We ran r²SCAN+rVV10 on Pm-3n V3Sb(100) on Fd-3m C(100) (remark: this method failed a lab check: work of separation) and found that its W$_{sep}$ is 5.04 J m-2.

We ran HSE06 with r²SCAN's spin-orbit shift on the SnSe$_{2}$/ZrSe$_{2}$ vdW heterojunction and found that its calculated band gap E$_{g}$ of ZrSe$_{2}$ is 1.075 eV and its calculated band gap E$_{g}$ of SnSe$_{2}$ is 1.452 eV.

When amorphous Ba0.8Ga0.2O0.94N0.1 on GaN is calculated with r²SCAN with hybrid band edges (remark: a learned potential made the glass), the valence-edge offset (barrier for holes) is -0.456 eV.

We ran r²SCAN+rVV10 on P63/mmc Pt2Si3(0001) on Pnma Ni3B(010) and found that its W$_{sep}$ is 4.82 J m-2, its d$_{min}$ (film–substrate) is 2.17 Å and its contact potential difference Φ(Pt$_{2}$Si$_{3}$) − Φ(Ni$_{3}$B) is -0.81 eV.

When Si(110) covered by Lu$_{3}$Si$_{5}$, with S segregated at the interface is calculated with r2SCAN, the interfacial energy γ is 0.17 J m-2.

When AlN(10$\bar{1}$0) covered by Nb$_{4}$N$_{5}$ is calculated with r²SCAN with HSE06 band edges (remark: this method failed its lab check), the E$_{c}$ − E$_{F}$ at the interface is 2.62 eV and the E$_{F}$ − E$_{v}$ at the interface is 2.99 eV.

We ran r²SCAN+rVV10 with HSE06 band edges on a GaAs(110)/BaSrTi$_{2}$O$_{6}$(100) [perovskite (110)] junction and found that its valence-band offset (GaAs minus BaSrTi$_{2}$O$_{6}$) is 3.03 eV and its conduction-band offset (GaAs minus BaSrTi$_{2}$O$_{6}$) is 1.04 eV.

We ran r²SCAN+rVV10 with HSE06 band edges on I41/a NbO2(101) on Aea2 Si2CN4(100) and found that its valence-band offset (NbO$_{2}$ minus Si$_{2}$CN$_{4}$) is 0.82 eV and its conduction-band offset (NbO$_{2}$ minus Si$_{2}$CN$_{4}$) is -3.43 eV.

We ran r²SCAN+rVV10 with HSE06 band edges on the interface between Cr(110) and spinel-structured MgGa$_{2}$O$_{4}$(001) and found that its E$_{c}$ − E$_{F}$ at the interface is 1.14 eV.

We ran r²SCAN+rVV10 on the interface between Ni(001) and fluorite-structured CeO$_{2}$(111) and found that its vertical distance across the interface is 1.51 Å.

We ran r²SCAN+rVV10 with HSE06 band edges on the NbSe$_{2}$/single-layer SnO junction (remark: this method failed a lab check: a barrier's change between two contacts, against spectra) and found that its E$_{c}$ − E$_{F}$ at the interface is 3.026 eV and its E$_{F}$ − E$_{v}$ at the interface is 0.962 eV.

We ran r²SCAN+rVV10 with HSE06 band edges on Pnma FeB(110) on Fdd2 Sr3As4(110) (remark: this method failed a lab check: a barrier's change between two metals on one substrate) and found that its E$_{c}$ − E$_{F}$ at the interface is 0.42 eV and its E$_{F}$ − E$_{v}$ at the interface is 0.71 eV.